Simulation summary

film of MgAg on diamond(111)
functional: DFT-r2SCAN
interface energy per unit area: 3.22 J/m2